First-principles data

With optB88-vdW, we obtain for Hf2AlC MAX phase in P63/mmc (remark: without LO-TO splitting) an ω_max(Γ) of 590 cm^-1.